DFT results

formula & system & functional & remark & lasting energy change (of the relaxed slab and whatever left it, at rest, over the untouched slab and the free projectile) [eV] \\
\hline
Br-terminated Si(100)-(2×1) (one Br per dimer atom) & one impact of a neutral 50 eV Ar atom, normal incidence aimed 0.93 Å from Br and 0.70 Å from Si, the first 2.1 Å above the top and the second at the top, slab at 0 K & DFT (r2SCAN) & not checked against measurements; one trajectory, not a mean & 6.33 \\
bare W(100) slab & one impact of a neutral 25 eV He atom, impacting along the normal, in-plane distances 1.46 Å and 1.59 Å from two uppermost W atoms, at 0 K & r²SCAN+rVV10 on r²SCAN geometries & not checked against measurements; one trajectory, not a mean; too near zero to tell its sign & -0.11 \\
WS2 in the monolayer limit & one impact of a neutral 35 eV Ar atom, normal incidence, aimed 0.1 Å from the highest atom (S), path passing 0.10 Å from S at the top and 1.73 Å from W 1.6 Å below the top, slab at 0 K & r²SCAN+rVV10 on r²SCAN geometries & not checked against measurements; one trajectory, not a mean & 12.15 \\
fluorinated monoclinic HfO2(-111), with 18.3 F per nm², after adding 3.1 HF per nm² & one impact of a neutral 25 eV Ar atom, incident along the normal, on a line that passes 1.60 Å from F 2.5 Å below the top and 0.76 Å from F 3.6 Å below the top, slab at 0 K & PBEsol on r²SCAN geometries & not checked against measurements; one trajectory, not a mean; too near zero to tell its sign & 0.10 \\
initially bare TiN(100), after adding 8.4 Cl per nm² & one impact of a neutral 50 eV Ar atom, along the surface normal, aimed 0.1 Å off the outermost atom (Cl), line of flight 0.10 Å from Cl located 2.2 Å above the top and 0.10 Å from Ti at the top, substrate at 0 K & RPBE on r²SCAN geometries & not checked against measurements; an atom too slow to escape was removed all the same; one trajectory, not a mean & 2.16 \\
α-quartz SiO2(0001) with 9.7 geminal silanols per nm² after substituting F for 6.3 OH per nm² & one impact of a neutral 50 eV Ar atom, at normal incidence, lateral offsets 0.42 Å from F at the top and 1.70 Å from H 0.1 Å down from the top, surface at 0 K & RPBE on r²SCAN geometries & not checked against measurements; a longer run might end differently; one trajectory, not a mean & 0.22 \\
MoS2 in the monolayer limit & one impact of a neutral 75 eV Ar atom, normal incidence, aimed 0.1 Å from the highest atom (S), path passing 0.10 Å from S at the top and 1.73 Å from Mo 1.6 Å below the top, slab at 0 K & RPBE on r²SCAN geometries & not checked against measurements; a longer run might end differently; one trajectory, not a mean & 5.08 \\
bare a-Al2O3 surface & one impact of a neutral 25 eV Ar atom, impacting along the normal, with in-plane distances of 0.83 Å from O (1.5 Å below the surface top) and 1.21 Å from Al (1.9 Å below the surface top), at 0 K & RPBE on r²SCAN geometries & not checked against measurements; one trajectory, not a mean; a learned potential made the glass & 1.58 \\